DFT results

formula	symmetry	system	theory	magnetic moment [μB/atom]
As1 Co1 P2 W2	C2/m	-	DFT (PBE)	0.00
Co1 F4 O2 V1	P3_1	-	r2SCAN meta-GGA	0.17
Re1 Se8 W3	P-6m2	[11-20] axis strained uniaxially by +1.6%	optB86b-vdW	0.03
EuScAl8	C2/m	-1.5% uniaxial strain along [010]	DFT-LDA	0.68